{"compound": "Y₃Ru₂Tl", "space_group": "P4/mmm, tetragonal", "method": "DFT-r2SCAN", "interband ε2 at 3 eV": 12, "interband ε2 at 5 eV": 7.3}
{"compound": "SrCaAuSi₃", "space_group": "Fmmm, orthorhombic", "method": "DFT-r2SCAN", "formation energy per atom [eV atom⁻¹]": -0.68}